Computed values

- amorphous In-Ga-Zn oxide (In:Ga:Zn = 3:1:2), O atom (bonded to 1 In, 1 Ga and 1 Zn at 1.87 to 2.09 Å), defect-free, quenched sample 5: HSE06 on r2SCAN geometries (remark: such values missed their lab check; a learned potential made the glass) quadrupole coupling C_Q of ¹⁷O 4.00 MHz
- clean Mo(110), MoOCl4 adsorbed on a full inhibitor layer of aniline (bound by aniline → C6H6N* + ½ H2; 2.6 per nm²), less one molecule per cell,, 1.54 nm² surface unit cell, gas-phase pressure of 10 Pa: transition-state theory on rev-vdW-DF2//r2SCAN+rVV10 (remark: not checked against measurements; with estimated vibrations) log10 of the equilibrium fractional coverage by the intact molecule, ignoring reactions (400 °C) 0.0
- antipolar orthorhombic (Pbca) ZrO2 with Si on 18.8% of the cation sites, stress-free, one quasi-random Zr26Si6O64 cell: r2SCAN+rVV10 effective coordination number of Si 4.3, mean bond length of Si 1.688 Å, effective coordination number of Zr 6.4, mean bond length of Zr 2.136 Å, effective coordination number of O 2.6, mean bond length of O 1.987 Å
- model Ru native oxide: disordered RuO2 overlayer on Ru(0001), 3.8 OH per nm², reaction O-H* + RuO4 → O* and (RuO4·H)*, 1.57 nm² surface unit cell, gas-phase pressure of 10 Pa: transition-state theory on rev-vdW-DF2//r2SCAN+rVV10 (remark: this method missed its lab check on sticking probabilities; a structure isn't fully relaxed; includes a rearrangement of the surface; its electronic state is in doubt; one patch of a glass that a learned potential made; other bonds change too; with estimated vibrations) log10 of the rate constant of the reaction from the adsorbed state in s⁻¹ (250 °C) 5.2
- a-HfO2 between two TiN(001) contacts (5.2 extra O/nm²), Ti atom (bonded to 5 O at 1.86 to 2.17 Å and 1 N at 2.24 Å; 4.7 Å from the defect's centre; 2.2 Å into the amorphous HfO2 from the electrode's outer plane) at F on N's site (in the electrode's outer plane) in a stack: DFT (r2SCAN) (remark: one small model of the interface; the stack has a lower, rebuilt form; includes a wider rearrangement of the stack; atoms move off their sites) Bader charge of Ti (ground state) 2.25 e, gain of electrons on the atom with a core hole (in the bands within about 1 eV of the Fermi level) 1.15
- the gas-phase dissociation EtCpH → C7H9 (SMILES C[CH]C1=CC=CC1) + H, parent molecule: 1-ethylcyclopentadiene: ωB97M-V//ωB97X-D3(BJ) (remark: not checked against measurements) bond dissociation energy at 0 K 3.34 eV
- reaction TiCpCl2* → TiCpCl* + Cl* on Al-terminated γ-TiAl(110): rev-vdW-DF2 (remark: this method puts whole depositions too far uphill) reaction energy (each species adsorbed separately) 0.20 eV
- single Na atom on freestanding 1H-phase MoTe2 monolayer with two Te vacancies on opposite faces at nearest sites: rev-vdW-DF2 on r2SCAN+rVV10 geometries (remark: the same calculation in r2SCAN+rVV10 missed its lab check) binding energy (at its deepest site, against the free atom, positive if bound) 1.76 eV, energy relative to the free atom (at the transition state for passing through) -0.02 eV, energy relative to an adatom on the pristine sheet (at its deepest site) -0.93 eV, energy relative to an adatom on the pristine sheet (at the transition state for passing through) 0.81 eV
- reaction Ta(CH3)* → Ta* + CH3* on N-terminated ε-TaN(10-11): rev-vdW-DF2 Ta-C distance in the transition state (breaking bond) 2.65 Å, magnitude of the transition state's imaginary frequency (rigid slab) 87 cm-1, net Bader charge on the adsorbate in the transition state 0.49 e, zero-point correction to the forward barrier 0.00 eV
- Si–O bond scission in aqueous Si(OSiH3)2(OH)-OSiH3, a molecular model of SiO2, by H2O with the aid of H2SO4, associative alternative to the most favorable pathway found, 1 M etchant as a preformed complex, 3 added explicit waters: ωB97M-V/SMD//B3LYP-D4 (remark: this method missed its lab check) Gibbs energy barrier at 25 °C (largest rise from the reactants or any minimum reached first) 78.2 kJ/mol
- gaseous BH(OH)2, name: dihydroxyborane: binary-encounter-Bethe (BEB) theory on Hartree-Fock orbitals with an ωB97M-V threshold (remark: not checked against measurements) electron-impact ionization rate coefficient (Maxwellian electrons, kT = 2 eV) 4.7e-17 m³/s, electron-impact ionization rate coefficient (Maxwellian electrons, kT = 3 eV) 5.4e-16 m³/s, electron-impact ionization rate coefficient (Maxwellian electrons, kT = 5 eV) 4.6e-15 m³/s, electron-impact ionization rate coefficient (Maxwellian electrons, kT = 10 eV) 3e-14 m³/s
- bare Si(100), with buckled dimers (p(2×2)), Al atom (in C4H10Al; bonded to 2 C, and to 2 Si of the surface) of reacted AlEt3 (split into C4H10Al (on Si) and C2H5 (on Si)), coverage 0.85 per nm²: PBEsol ΔSCF on r2SCAN+rVV10 geometries (remark: not checked against measurements; other products may be lower) core-level Al 2p3/2 binding-energy shift (relative to Al bonded to 3 C in gaseous AlEt3) -1.73 eV
- Ge-substituted Pca2₁ ZrO2, 3.12% of cation sites, zero external stress, one Zr31GeO64 SQS supercell, one domain, index 1 for the long axis and 3 for the polar axis, pointing along P relative to fluorite: DFT (LDA) (remark: not checked against measurements) elastic constant C11 379 GPa, elastic constant C22 386 GPa, elastic constant C33 377 GPa, elastic constant C23 133 GPa, elastic constant C13 123 GPa, elastic constant C12 154 GPa
- pristine RuAl (110) facet, C atom (bonded to 3 H and N; one of 6 alike) of intact adsorbed Ta(NMe2)5, coverage 1.00 × 10¹⁴ cm⁻²: RPBE ΔSCF on r2SCAN+rVV10 geometries (remark: not checked against measurements; at best metastable, as a reacted form is lower) core-level C 1s binding-energy shift (relative to C bonded to 3 H and N in gaseous Ta(NMe2)5, after adding the adsorbate-free surface's work function) -0.50 eV
- gas-phase EI fragmentation SbH2Br + e⁻ → [SbH2]⁺ + Br + 2e⁻: r2SCAN-D4//ωB97X-D3(BJ) (remark: not checked against measurements) thermochemical threshold energy at 0 K 11.58 eV
- clean Ru(0001), reaction [C2H5S]* + Ru(tmm)(CO)3 → [C2H5S]Ru(tmm)(CO)2* + CO (Ru(tmm)(CO)3 = tricarbonyl(trimethylenemethane)ruthenium) at a full inhibitor layer of ethanethiol (bound by EtSH → C2H5S* + ½ H2; 6.3 per nm²), less one molecule per cell,, 1.57 nm² surface unit cell, gas-phase pressure of 10 Pa: transition-state theory on r2SCAN+rVV10 (remark: not checked against measurements; from a constrained structure, not a true saddle; other bonds change too; the top may be a constrained point on the way into the layer; with estimated vibrations) log10 of the prefactor of the reaction from the adsorbed state in s⁻¹ (250 °C) 12.5, log10 of the rate constant of the reaction from the adsorbed state in s⁻¹ (250 °C) -13.2
- amorphous Si3N4 with 4.3×10¹⁴ cm⁻² NH2 and 4.3×10¹⁴ cm⁻² NH, SiH2I2 adsorbed, surface cell area 1.16 nm²: ωB97M-V//r2SCAN+rVV10 (remark: not checked against measurements; one patch of a glass that a learned potential made; the adsorbed molecule has a nearly broken bond; the slab has a lower form) molecular adsorption energy (negative if bound) -1.14 eV
- pristine anatase TiO2(101), ordered monolayer of the sulfonic acid C8H18O3S (R-SO3H → RSO3* + H*, R = octyl, H* on a surface anion), coverage 5.17 molecules nm⁻², 2 per surface cell: rev-vdW-DF2 (remark: not checked against measurements) reaction energy per molecule (from the uncoated surface and the gas, negative if favourable) -2.02 eV, reaction energy per area (from the uncoated surface and the gas, negative if favourable) -10.4 eV/nm²
- CO overlayer on W(110), supercell area of 1.14 nm²: optB88-vdW//rev-vdW-DF2 (remark: a forced packing, past saturation; lies above a mixture of thinner and denser layers in rev-vdW-DF2) mean adsorption energy per adsorbate (negative if bound) (15.8 per nm²) -1.32 eV
- amorphous InGaZnO4 (cooled at 3 K/ps), O atom (neighbours Ga at 1.86 Å (which has 3 O), Zn at 1.93 Å (4 O), In at 2.15 Å (5 O); 2.1 Å from the defect) at an O vacancy (charge 0; the missing O was bonded to 3 Ga; nearest metals Ga at 1.7 Å, Ga at 1.9 Å, Ga at 2.4 Å, Ga at 2.8 Å and Zn at 3.3 Å): LAK ΔSCF on r2SCAN geometries (remark: not checked against measurements; a learned potential made the glass) core-level O 1s binding-energy shift (relative to its element's mean in the defect-free film) -0.41 eV
- wurtzite ZnO (P6_3mc, no. 186), Cu-Li pair (Cu_Zn–Li_Zn), most favourable atomic arrangement for each defect charge: DD-r2SCAN (remark: not checked against measurements) transition level above valence band (0/-1) 1.09 eV, pressure coefficient of the transition level's height above the valence band (0/-1) 0 meV/GPa, pressure coefficient of the transition level's depth below the conduction band (0/-1) 16 meV/GPa
- gaseous HfH3Cl, name: chlorotrihydridohafnium: ωB97X-D3(BJ) zero-point energy 0.512 eV, lowest harmonic wavenumber 354 cm-1, highest harmonic wavenumber 1798 cm-1
- rutile-type TiO2 with 6 Ge substituted for Ti per 8 formula units, one quasi-random cell, stress-free, space group Imm2: r2SCAN+rVV10 (remark: not checked against measurements) effective coordination number of Ge 6, largest displacement of Ge from its ideal site 0.04 Å, largest displacement of O from its ideal site 0.06 Å
- Pd2Si (0001) surface (P-62m, no. 189), outer planes as cut: Pd3Si2/Pd3Si/Pd3Si2/Pd3Si at depths of 0.0/1.7/3.5/5.2 Å: RPBE//rev-vdW-DF2 (remark: not checked against measurements) surface energy (at mid-range chemical potentials) 1.12 J/m2